Calculated properties

Q: What does DFT-PBEsol give for Zn₂Ir₂TiZrMg₂ in P4̄m2?
A: The N(E) within ~0.2 eV of E_F is 0.710 states/eV per atom, the shear modulus (VRH average) is 50.42 GPa, the E_Hill is 135.3 GPa, the C11 is 227.6 GPa, the C12 is 71.91 GPa and the C13 is 125.9 GPa.

Task: estimate the DFT-HSE06 result for CoW₆Ta in P4/mmm (in the TaW₆Mo lattice).
Answer: N(E) within ~0.2 eV of E_F 0.350 states/eV per atom, spin polarization ratio near the Fermi energy 10.67 % and largest local magnetic moment (spin contribution) 2.067 μ_B

Q: What does DFT-HSE06 give for Ru₂Ta₃ in R3̄m?
A: The N(E) within ~0.2 eV of E_F is 0.655 states/eV per atom.

Task: estimate the DFT-r2SCAN result for Ni₂IrCo₃ in P2/m.
Answer: N(E) within ~0.2 eV of E_F 0.993 states/eV per atom, spin polarization ratio near the Fermi energy -56.80 %, shear modulus (VRH average) 78.59 GPa, E_Hill 210.0 GPa, largest local magnetic moment (spin contribution) 2.022 μ_B and Poisson's ratio (Hill) 0.336

Q: What does MS-PBEl give for In₆Sr₂Ge in P3̄m1?
A: The N(E) within ~0.2 eV of E_F is 0.475 states/eV per atom.

Task: estimate the r²SCAN+rVV10 result for Sn₂NiCu₄Ag in Pm ((010) in-plane biaxial strain of -1%).
Answer: N(E) within ~0.2 eV of E_F 0.359 states/eV per atom

Q: What does DFT-PBEsol give for CdAg₂AuSc₄ in R3̄m?
A: The N(E) within ~0.2 eV of E_F is 0.923 states/eV per atom, the shear modulus (VRH average) is 35.39 GPa, the E_Hill is 94.23 GPa, the C11 is 152.2 GPa, the C12 is 71.49 GPa and the C13 is 55.19 GPa.

Q: What does DFT-HSE06 give for Al₅Rh₂Ti in Cm?
A: The N(E) within ~0.2 eV of E_F is 0.368 states/eV per atom.

Task: estimate the MS-B86bl result for HgNi₂Co in P4/mmm (in the CoNi₂Zn lattice).
Answer: N(E) within ~0.2 eV of E_F 0.701 states/eV per atom, mean magnitude of the group velocity on the Fermi surface 3.639 10⁵ m/s, spin polarization ratio near the Fermi energy -57.47 % and largest local magnetic moment (spin contribution) 1.835 μ_B

Q: What does rMS-RPBEl give for NiSi₂P₃ in Imm2 (ε_[001] = -1.5%, uniaxial)?
A: The N(E) within ~0.2 eV of E_F is 0.240 states/eV per atom.

Task: estimate the DFT-r2SCAN result for SnY₃Mg₂ in P3̄m1 (in the Mg₂Y₃Al lattice).
Answer: N(E) within ~0.2 eV of E_F 0.584 states/eV per atom, shear modulus (VRH average) 32.82 GPa, E_Hill 83.05 GPa, C11 121.8 GPa, C12 36.61 GPa and C13 20.20 GPa

Task: estimate the DFT-r2SCAN result for Ta in Im-3m.
Answer: N(E) within ~0.2 eV of E_F 1.280 states/eV per atom, mean magnitude of the group velocity on the Fermi surface 6.123 10⁵ m/s and total-energy difference E − E_Pm3̄n -11.26 meV per atom